Simulation summary

* rhombohedral cuprous ferrite (01-12) surface: r2SCAN+U surface energy σ 0.8 J/m2
* MoZn7 (space group Fm-3m), (100) surface: PBEsol surface energy σ 1.4 J/m2
* PbZn26O27 (space group F-43m), (110) surface: r2SCAN surface energy σ 1.0 J/m2
* HgNa2Se4Si (310) surface (space group I-42m): r2SCAN+rVV10 (remark: perhaps lowered by a distortion) surface energy σ 0.4 J/m2
* Co6GeMn5 (100) surface (space group Immm): r2SCAN surface energy σ 2.3 J/m2
* As3SbTe6 (001) surface (space group P2_1/m): r2SCAN+rVV10 surface energy σ 0.2 J/m2
* Cu2GeS3TeZn (001) surface (space group Cm): r2SCAN (remark: may be polar) surface energy σ 0.9 J/m2
* C4NbZr4 (001) surface (space group I4/m): PBEsol surface energy σ 1.8 J/m2
* eta2-CuAl (space group C2/m), (31-3) surface: PBEsol surface energy σ 1.5 J/m2
* Ba4MgO16Sn11 (001) surface (space group Pm): r2SCAN surface energy σ 0.4 J/m2
* Zn(NO3)2 (space group Pa-3), (100) surface: r2SCAN surface energy σ 0.3 J/m2
* Ag4In3Li2 (100) surface (space group C2/m): r2SCAN (remark: perhaps lowered by a distortion) surface energy σ 0.6 J/m2
* MoPd2 (013) surface (space group Immm): r2SCAN surface energy σ 2.2 J/m2
* cubic BaMoO3 (110) surface: r2SCAN surface energy σ 1.4 J/m2
* TiBe8Sn7As12P4 (space group P1), (120) surface: r2SCAN (remark: may be polar) surface energy σ 0.9 J/m2
* BaSn3 (0001) surface (space group P6_3/mmc): r2SCAN surface energy σ 0.3 J/m2